{"formula": "amorphous Ga-Zn oxide (Ga:Zn = 1:2)", "case": "Ga atom (bonded to 4 O; 3.87 Å from the defect) at interstitial H (charge -1; as H on metal; nearest metals Zn at 1.6 Å, Zn at 1.8 Å, Ga at 3.2 Å, Ga at 3.4 Å and Zn at 3.5 Å)", "xc": "LAK on r2SCAN geometries", "remark": "such values missed their lab check; a learned potential made the glass; usually not the lowest form at this charge; includes a lasting rearrangement of the glass", "⁷¹Ga quadrupolar coupling constant C_Q [MHz]": 14.3}
{"formula": "α-cristobalite SiO₂(101) with a single-silanol surface concentration of 4.9 × 10¹⁴ cm⁻²", "case": "reaction O-H* + AlH3(NEtMe2) → O-AlH2(NEtMe2)* + H2 (first ligand exchange), 1.63 nm² cell", "xc": "r2SCAN+rVV10", "remark": "so low a frequency is only rough", "imaginary wavenumber of the transition state (lower limit) [cm^-1]": 96}
{"formula": "wurtzite GaN", "sg": "P63mc", "case": "Ca on Ga's site next to Si on Ga's site, net spin 1 μB at charge +1 and 0 μB at charge 0", "xc": "HSE06 + one-dimensional multiphonon theory", "remark": "such values missed their lab check badly, and real capture can be far faster", "direct multiphonon hole capture cross-section at 300 K, charge state 0 [cm²]": 4.9e-15, "direct multiphonon hole capture cross-section at 150 K, charge state 0 [cm²]": 5e-15, "direct multiphonon hole capture cross-section at 450 K, charge state 0 [cm²]": 4.8e-15, "direct multiphonon rate coefficient for hole capture at T = 300 K into the defect with initial charge q = 0 [cm³/s]": 4.9e-08, "thermal activation energy of σp near 300 K, hole capture by the defect in charge state 0 [eV]": 0.00}
{"formula": "Si(110) surface with each outermost Si atom capped by one H atom", "case": "C atom (in CH3O2; bonded to 2 H and 2 O) of reacted HCOOH (turned into CH3O2 (with H from the slab, on Si)), coverage 0.80 per nm²", "xc": "PBEsol ΔSCF on r2SCAN+rVV10 geometries", "remark": "not checked against measurements; other products may be lower", "ΔBE(C 1s) vs. C bonded to H and 2 O in HCOOH(g) [eV]": -3.09}
{"formula": "As₂Se₃ in the amorphous state", "case": "reaction As-Se + HF → As-F + H-Se of one molecule with one As-Se bond, at one 2.41 Å bond picked for a low transition state, with the attacked As bonded to 3 Se, and the leaving Se to 2 As at an angle of 89° to the bond, at the transition state", "xc": "r2SCAN+rVV10", "remark": "a learned potential made the glass", "net atomic charge on the attacked As (Bader) [e]": 0.78, "net Bader charge on the departing Se [e]": -0.45, "Bader charge q of the F from the incoming molecule [e]": -0.71, "net atomic charge of the transferred H from Bader analysis [e]": 0.42}
{"formula": "Ti₂AlN", "sg": "P6₃/mmc", "case": "Na at the Al position", "xc": "RPBE on r2SCAN geometries", "remark": "not checked against measurements", "Na impurity formation energy, referenced to bulk Na and bulk Al [eV]": 3.01}
{"formula": "amorphous InGaZnO₄ surface carrying 6.9 × 10¹⁴ OH/cm²", "case": "band of the bend of OH bonded to Ga and In (the 3rd highest in wavenumber of 3 such; 2 modes per cell) at the reacting site before the step O-H* + AlMe3 → O-AlMe2* + CH4, 1.2 nm² cell", "xc": "PBEsol", "remark": "not checked against measurements; one small patch, and a learned potential made the glass", "infrared intensity I⊥ (per cell, field perpendicular to the surface plane) [km/mol]": 9.6}
{"formula": "near-interfacial V_O in an amorphous ZrO₂/Al₂O₃ bilayer, both layers amorphous", "case": "4.1 Å into the amorphous Al2O3 from interface 1, at a site bonded to 3 Al", "xc": "TASK", "remark": "one site in one model; a nearby site is lower; a lower state of another sort isn't counted; includes a wider rearrangement of the stack; not converged with the cell's size; a lower structure may be missing; the same calculation in HSE06 missed its lab check", "thermodynamic charge-state transition energy (+2/+1) measured from the valence band top of amorphous ZrO₂ [eV]": 3.76}
{"formula": "bare hexagonal La2O3(0001)", "case": "ordered monolayer of the phosphonic acid C10H6F17O3P (R-PO(OH)2 → RPO3H* + H*, R = 1H,1H,2H,2H-perfluorodecyl, H* on a surface anion), 3.74 molecules per nm², 2 per cell", "xc": "rev-vdW-DF2", "remark": "not checked against measurements; protons moved, so the layer isn't quite the equation's product; includes a rearrangement of the surface", "grafting energy per molecule from the vapour onto the ungrafted surface (favourable when negative) [eV]": -4.06, "ΔE_rxn per unit area (vs uncoated surface + gas, negative if exothermic) [eV/nm²]": -15.2}
{"formula": "rutile GeO₂ (P42/mnm) doped with Nb on 4.17% of the Ge sites (1.5×10²¹ cm⁻³)", "case": "periodic array of neutral dopants, at the undoped r2SCAN lattice, no spin-orbit coupling", "xc": "r²SCAN", "remark": "not checked against measurements", "mean position of the minority-spin Nb d resonance in the conduction band with respect to the valence band top [eV]": 4.44, "onset of the minority-spin Nb d-derived conduction-band states above the VBM [eV]": 4.14, "top of the minority-spin Nb d-derived conduction-band states, measured from the valence band maximum [eV]": 4.71, "occupancy of the minority-spin Nb d level in the conduction band [%]": 0.0, "Nb projection of the minority-spin Nb d-like band in the CB [%]": 67}
{"formula": "Mn substituted on the Al site at the Al₃Sc (L1₂) Σ3 (112)[11̄0] symmetric tilt boundary", "case": "1.22 solute atoms per nm²", "xc": "LDA + Landauer transport", "remark": "the same calculation in r2SCAN missed its lab check on pure metals' clean boundaries; what a magnetic solute adds depends strongly on the functional; may not be converged", "specific resistance, ↑ spin channel only [fΩ m²]": 3.80, "specific resistance of the spin-down channel [fΩ m²]": 3.46}
{"formula": "deprotonation of [Hf(C₆H₆O₇)(H₂O)₅]²⁺ in water to give [Hf(C₆H₅O₇)(H₂O)₅]⁺ and H⁺", "case": "ligand, in any protonation state: citrate", "xc": "ωB97M-V/C-PCM//B3LYP-D4 with no outer waters and a literature proton hydration energy", "remark": "the same calculation in ωB97M-V/SMD missed its lab check", "acid dissociation constant (pKa) at 25 °C": -6.6}
{"formula": "beta-gallium(III) oxide", "sg": "C2/m", "case": "complex of Mg at the Ga position and Be at the Ga position, in its lowest form at each charge", "xc": "HSE06", "remark": "not checked against measurements", "defect relaxation volume for q = 0 [Å^3]": 0.3, "dE_f/dε for biaxial strain in the (001) plane, tension positive, q = 0 [meV/%]": -15, "∂E_form/∂ε for [100] uniaxial loading with free lateral relaxation, tensile strain positive, charge 0 [meV/%]": 14}
{"formula": "HfN (hafnium nitride)", "sg": "Fm3̄m", "case": "in tension along [111], other stresses relaxed", "xc": "r²SCAN", "true tensile stress at 15% strain [GPa]": 47.7, "true tensile stress at 17.5% strain [GPa]": 55.1}
{"formula": "an adlayer of IrCp on Ir(100)", "case": "1.19 nm² cell", "xc": "rev-vdW-DF2", "remark": "a forced packing, past saturation", "Φ at 5.0 adsorbates per nm² [eV]": 4.23, "Δq_Bader per adsorbate (mean, negative for electron gain) at 5.0 nm⁻² [e]": -0.05}
{"formula": "a-InZnO (In:Zn = 1:1)", "case": "O atom (bonded to 2 In and 1 Zn; 2.57 Å from the defect) at interstitial H (charge -1; as H on metal; nearest metals Zn at 1.6 Å, In at 1.9 Å, Zn at 2.2 Å, In at 3.2 Å and In at 3.2 Å)", "xc": "r²SCAN", "remark": "such values missed their lab check; a learned potential made the glass; usually not the lowest form at this charge", "C_Q(¹⁷O) [MHz]": 5.21, "asymmetry ηQ of the quadrupole coupling tensor": 0.10}
{"formula": "interstitial H in amorphous In-Ge oxide (In:Ge = 5:1)", "case": "charge +1, as a hydroxyl whose O is bonded to In at 2.07 Å, In at 2.20 Å, with the next O 1.54 Å from H", "xc": "r²SCAN", "remark": "a learned potential made the glass; this method's wavenumbers just missed their lab check", "harmonic O–H bond-stretching wavenumber [cm^-1]": 2669, "bond length d(O-H) [Å]": 1.016, "net Bader charge of H [e]": 0.61}
{"formula": "amorphous In-Ga oxide (In:Ga = 1:1)", "case": "Ga atom (with a share of the trapped electrons; neighbours O at 1.90, 1.92 and 1.94 Å; nearest metal In at 2.65 Å; 1.74 Å from the defect) at an O vacancy with one H 3.2 Å away (charge -1; as H on metal; the missing O was bonded to 1 In and 2 Ga; the metals nearest to the vacant site are In at 1.7 Å, Ga at 1.7 Å, Ga at 2.2 Å, Ga at 2.6 Å and Ga at 3.5 Å)", "xc": "r²SCAN", "remark": "a learned potential made the glass; metals trap two of the electrons, and in HSE06 such forms are almost never as stable as charge +1; includes a lasting rearrangement of the glass", "increase in s-electron count within the atomic sphere relative to the same atom without the defect": 0.10}
{"formula": "the reaction Ni(tmeda)Cl2* + Si* → Ni(tmeda)Cl* + SiCl* on Ni/Si-terminated NiSi(111) precovered with 2.6 Si per nm²", "case": "1.54 nm² cell, tmeda: tetramethylethylenediamine", "xc": "r2SCAN+rVV10//rev-vdW-DF2", "remark": "the same calculation in rev-vdW-DF2 missed its lab check on clean surfaces' barriers; the clean surface's cell may differ in width; the clean surface's value is doubtful; further bonds break past the saddle; it binds differently on the clean surface", "change in apparent activation energy relative to the clean surface, both measured from the gas phase [eV]": 0.77}
{"formula": "amorphous oxide with a metal composition of In:Ga:Zn = 2:1:1", "case": "Zn atom (bonded to 4 O; 3.36 Å from the defect) at an O vacancy holding one H (charge -1; as H on metal; the missing O was bonded to 1 Ga and 2 Zn; nearest metals Zn at 1.6 Å, Ga at 1.6 Å, Zn at 2.6 Å, Zn at 2.7 Å and Zn at 3.4 Å)", "xc": "LAK on r2SCAN geometries", "remark": "such values missed their lab check; a learned potential made the glass; it may ionize in a larger cell; metals trap two of the electrons, and in HSE06 such forms are almost never as stable as charge +1", "⁶⁷Zn NQCC (C_Q) [MHz]": -9.8}
{"formula": "amorphous In-Ga-Zn oxide (In:Ga:Zn = 1:3:2)", "case": "O atom (bonded to 2 Ga and 2 Zn; 3.16 Å from the defect) at an O vacancy holding one H (charge +1; as H on metal; the missing O was bonded to 1 Ga and 3 Zn; nearest metals Zn at 1.9 Å, Zn at 1.9 Å, Ga at 2.4 Å, Zn at 3.0 Å and Ga at 3.4 Å)", "xc": "r²SCAN", "remark": "such values missed their lab check; a learned potential made the glass", "C_Q(¹⁷O) [MHz]": -2.62, "asymmetry ηQ of the quadrupole coupling tensor": 0.45}
{"formula": "wurtzite AlN", "sg": "P63mc", "case": "C on N's site next to Mg on Al's site, charge -1, spin 1/2, about C3v symmetry", "xc": "HSE06", "total spin population on the Al atoms [electrons]": 0.05, "total spin population on the C atoms [electrons]": 0.68, "total spin population on the Mg atoms [electrons]": 0.08, "total spin population on the N atoms [electrons]": 0.19}
{"formula": "the aqueous oxidation of the Si-Si bond of SiF3-SiH2CH3 (a cluster model of carbon-doped silicon) by H2O2", "case": "3 further explicit waters, etchant at 1 mol/L, multistep oxidation", "xc": "LC-ωPBE-D3(BJ)/SMD//B3LYP-D4", "remark": "this method missed its lab check", "maximum Gibbs energy rise from the reactants or any minimum to a later transition state at 25 °C [kJ/mol]": 86.9, "log10 of the per-bond transition state theory rate in s⁻¹ at 25 °C in 1 M etchant": -2.4}
{"formula": "NiSi₂ (nickel disilicide)", "sg": "Fm3̄m", "case": "Fe diffusing by the vacancy mechanism, on Ni's site, paired with a vacancy of Ni", "xc": "RPBE on r2SCAN geometries", "remark": "the same calculation in r2SCAN missed its lab check", "diffusion activation energy at constant vacancy concentration [eV]": 3.90}